First-principles data

KTi(SO4)2·H2O in P21/m was studied in r2SCAN+U, where its ⟨μ_spin(Ti)⟩ including induced moments equals 1 μ_B.

Ag4SiO4 in P4_2/n was studied in r2SCAN, where its pressure coefficient of the band gap dE_g/dP equals -12.8 meV/GPa, its calculated band gap volume deformation potential equals 0.84 eV and its inverse volume compressibility equals 66.0 GPa.

Pb3Al2F12 in P2_1/c was studied in r2SCAN shifted to the HSE06 gap + SOC, where its direct-transition absorption onset at α = 1 × 10⁴ cm⁻¹ equals 6.13 eV, its calculated E_onset − Eg equals 0.04 eV, its direct-transition absorption onset at α = 10 × 10⁴ cm⁻¹ equals 6.22 eV, its direct absorption coefficient at 589 nm equals 0.00 per μm and its theoretical maximum power conversion efficiency of a 0.5 μm thick solar cell from direct absorption equals 0.0 %.

NiPd2Zn3 in P4/mmm was studied in r2SCAN, where its reflectivity (450 nm) equals 51 %, its reflectivity (550 nm) equals 53 %, its reflectivity (633 nm) equals 60 % and its reflectivity (650 nm) equals 62 %.

RhCu3Ga3 in P63/m was studied in r2SCAN, where its small-sphere absorption in water over the 400–700 nm range equals 16 μm²/μm³ and its small-sphere absorption in water over the 700–1350 nm range equals 5.5 μm²/μm³.

Within r2SCAN, Y2ZrGaN in P4/mmm is found to have an electric field gradient (EFG) Vzz at gallium nuclei of -2.75 ×10²¹ V/m², an asymmetry parameter of the electric field gradient at Ga of 0.00, a magnitude of e²qQ/h at the Ga site of 11.4 MHz, a highest Ga NQR frequency of 5.68 MHz, an electric field gradient (EFG) Vzz at nitrogen nuclei of -1.54 ×10²¹ V/m² and an asymmetry parameter of the electric field gradient at N of 0.00.

MgGa2Te2Se2 in P1 was studied in r2SCAN+rVV10, where its me* at 5° from [01−1] equals 0.21 m₀, its effective mass mn* for electrons 17° away from the a axis equals 0.24 m₀ and its me* at 14° from [111] equals 0.37 m₀.

Within HSE06, KMgAs in P4/nmm is found to have a calculated smallest valence-to-conduction band separation at the same k-point of 2.06 eV and a calculated SOC-corrected band gap of 1.94 eV.

Rb2FeSnCl6 in Immm was studied in r2SCAN+U+rVV10, where its E_hull equals 43 meV per atom, its ρ equals 3.26 g cm⁻³ and its formation energy per atom including spin-orbit coupling equals -1.606 eV per atom.

BaPbO3 in Imma was studied in r2SCAN, where its elastic stiffness C44 equals 51.3 GPa, its elastic stiffness C55 equals 24.1 GPa and its elastic stiffness C66 equals 22.7 GPa.

Sr2CdPuO6 in P2_1/c was studied in r2SCAN, where its electron effective mass along [001] equals 8.4 m₀ and its me* along b equals 8.7 m₀.

BiMnVO5 in P-1 was studied in r2SCAN+U, where its elastic stiffness C45 equals 1.9 GPa, its elastic stiffness C46 equals 6.8 GPa and its elastic stiffness C56 equals 4.0 GPa.

Within r2SCAN+rVV10, Tl2BaSnSe4 in I-42m is found to have a hole effective mass in the ab plane of 0.32 m₀ and a hole effective mass along the c axis of 0.88 m₀.

C22H30N4O2 in P-1 was studied in r2SCAN+rVV10, where its electron density-of-states effective mass equals 4.4 m₀, its Nc at 300 K equals 2.3e+20 cm⁻³, its energy of the next conduction band above the lowest one equals 1.33 eV, its mh equals 9.0 m₀, its valence-band density-of-states effective mass equals 13 m₀ and its effective density of states in the valence band at 300 K equals 1.2e+21 cm⁻³.

Within r2SCAN, Mg6IrCu5 in Cmmm is found to have a bulk elastic modulus of 87 GPa.

Mg4RhCu3 in P4/mmm was studied in r2SCAN, where its imaginary part of the interband dielectric function at 3 eV equals 7.8 and its imaginary part of the interband dielectric function at 5 eV equals 3.9.